DFT results

Task: estimate the BEEF-vdW result for CdMgSSe (P6₃mc).
Answer: hole mass (harmonic mean over directions) 0.395 m_e

Task: estimate the HISS result for TiGe₂ (P6₂22).
Answer: theoretical band gap 0.0 eV
Experiment gives TiGe2 (Fddd) a band gap of 0 eV (metallic, no gap).

Q: What does r²SCAN give for Cu₂YLaS₄ (P3̄m1) ((112̄0) biaxial strain, ε = +0.75%)?
A: The lattice constant a is 4.267 Å, the lattice constant c is 14.17 Å, the density is 3.619 g/cm³, the mean distance to the nearest neighbour is 2.299 Å, the shortest distance from Y to its first shell of neighbours is 2.791 Å and the longest distance from Y to its first shell of neighbours is 2.805 Å.

Q: What does EAM (force field) give for AgCu₂Ni (P2/m)?
A: The shear modulus (Hill average) is 21.00 GPa, the Young's modulus (Hill average) is 59.35 GPa, the highest zone-centre vibration of the computed cell is 255.7 cm⁻¹, the energy of mixing from NiCu3 and NiAg3 in the R-3m structure is 70.93 meV/atom, the Poisson's ratio (Hill average) is 0.413 and the longitudinal speed of sound in a polycrystal is 3.947 km/s.